Sr4CdSi7 (space group R3)
functional: DFT-r2SCAN
formation energy: -0.39 eV/atom

Hg2Mo2As3PSe4 (space group No. 6)
functional: r2SCAN+rVV10
shear modulus: 22 GPa
Young's modulus: 55 GPa

Cu2Pt4SiB2S10 (space group P2221), temperature: 300
functional: Boltzmann equation in r2SCAN
mean width of the phonons, as a share of their frequency, in r2SCAN at 300 K: 0.9 %
share of the lattice thermal conductivity that is tunnelling between modes at 300 K by the Boltzmann equation in r2SCAN: 2.02 %

tetraarsenic trisulfide (space group No. 11)
functional: r2SCAN+rVV10
net magnetic moment: 0.00 μB/atom

ordered Ba0.5Sr0.5Zn2P2 (space group No. 164), carriers: electrons
functional: a model fitted to full electron-phonon transport (PBEsol, on bands fitted to HSE06's)
best power factor with electrons, as a mean over directions, by a model fitted to full matrix elements: 13 μW/(cm K²)

BaBi2O4 (space group R-3m)
functional: r2SCAN with the gap of HSE06, with independent particles
film's extinction coefficient k at 193 nm: 1.03
film's refractive index n at 193 nm: 2.08

Ni2PdP (space group No. 63)
functional: DFT-r2SCAN
spin polarisation of the current, negative for the minority spin: 0.00 %
lowest plasma frequency of any direction: 3.68 eV
highest plasma frequency of any direction: 5.35 eV
resistivity times mean free path: 12.4 10⁻¹⁶ Ω m²
resistivity times mean free path, along the best axis: 8.3 10⁻¹⁶ Ω m²
resistivity times mean free path, along the worst axis: 17.4 10⁻¹⁶ Ω m²

Fe2CoAs2P4 (space group No. 14)
functional: DFT-r2SCAN
shear modulus: 142 GPa
Young's modulus: 333 GPa